DFT results

Q: What does MACE-MPA-0 (machine-learned potential) give for Nb2KCsO6 in P4/mmm?
A: The elastic constant C44 is 90.58 GPa, the Poisson's ratio (Hill) is 0.238, the aggregate compressional wave velocity V_P is 7.365 km/s, the v_t (polycrystal) is 4.319 km/s and the θ_D from the mean sound velocity is 591.9 K.

Q: What does DFT (PBEsol) give for tantalum arsenide in I41md (keeping the MoAs lattice)?
A: The K_0 is 259 GPa.

Task: estimate the GFN1-xTB (tight binding) result for AlGaAs2 in P1 (Cm ordering).
Answer: mean atomic volume 22.8 Å³ per atom

Task: estimate the MACE-MPA-0 (machine-learned potential) result for Sn5SeTe4 in R-3m.
Answer: mean atomic volume 31.6 Å³ per atom